the first transition state in the aqueous cleavage of the Sc-N bond of Sc(OH)F(H2O)-NHSc(OH)2(H2O) (a cluster model of ScN) by H2O2 (keeping its O-O bond) (3 further explicit waters, etchant at 1 mol/L, a path on which the metal first binds the new group; at this point: Sc-O forms and H transfer) was studied in B3LYP-D4/C-PCM, where its interatomic distance r(Sc-N) for the bond to the departing group equals 2.162 Å, its absolute value of the imaginary frequency equals 110 cm^-1, its r(Sc–O, forming) equals 2.712 Å and its attack angle relative to the bond to the leaving group equals 73 degrees.
the second intermediate in the aqueous cleavage of the Sc-N bond of Sc(OH)F(H2O)-NHSc(OH)2(H2O) (a cluster model of ScN) by HF2⁻ (3 further explicit waters, etchant at 1 mol/L, a path on which the metal first binds the new group; at this point: with the bond whole and a new group other than water on the metal) was studied in B3LYP-D4/C-PCM, where its interatomic distance r(Sc-N) for the bond to the departing group equals 2.261 Å.